Calculated properties

compound; symmetry; case; theory; volume per atom [Å3/atom]
Ca3SrTe2S2; Cmmm, #65; (001) plane strained biaxially by -1.5%; PBEsol; 27.5